First-principles data

NaBa4B3N6 (space group Im-3m), Y substituting for Ba, 1 in 16 by HSE06 -> computed occupied-unoccupied gap 0.000 eV
covellite CuS, neutral missing Cu atom (4-fold site), S-rich case, periodic cell with 36 atoms by PET-MAD-S 1.6 (machine-learned potential) -> defect formation energy 0.41 eV
LaZnSi(100) surface (space group I-4m2), 8.5 Å thick film by LDA (remark: doubtful: the k-points may have missed a band edge, or a crossing of bands) -> IP 3.54 eV
Ca2Ni3CuSi2(11-20) surface (space group P3m1), 6.0 Å thick film by HSE06 -> electron work function 3.66 eV
Ru5Ni2 (space group R-3m) by r²SCAN+SOC -> density of states N(E) averaged over approximately EF ± 0.2 eV 1.273 states/eV per atom
Rb2KCoH6(110) surface (space group Fm-3m), 5.9 Å thick film by HISS -> computed energy band gap 3.64 eV
ZrIn2Ga (space group I4/mmm) by PET-OMAD-S (machine-learned potential) -> E_f -0.38 eV/atom
MnTeMoO6 (space group P21212), isolated sheet, number of layers: 2 by r²SCAN (remark: not the ground state) -> electron affinity 4.87 eV